Calculated properties

[optB88-vdW//rev-vdW-DF2] elementary step CH* -> C* + H* on the Ru(10-11) surface (remark: the same calculation in rev-vdW-DF2 missed its lab check): forward barrier E_a,fwd, referenced to the adsorbed reactant = 1.01 eV